Calculated properties

A surface Hf atom (bonded to 6 O, and to Cl of the adsorbate; 1.1 Å below the adsorbate-free surface's top heavy atom; one of 2 alike) beside intact adsorbed AlCl3 on clean monoclinic HfO2(-111) surface (coverage = 0.76/nm2) was studied in r2SCAN ΔSCF on r2SCAN+rVV10 geometries (remark: its lab check passed, but had no case like this; less sure for a transition metal in a compound), where its EB(Hf 4f7/2) − EB(substrate Hf 4f7/2) equals 0.20 eV, its Hf 4f7/2 CLS in the initial-state approximation, relative to the substrate peak equals 0.15 eV and its final-state relaxation term in BE(Hf 4f7/2) − BE(substrate Hf 4f7/2) equals 0.05 eV.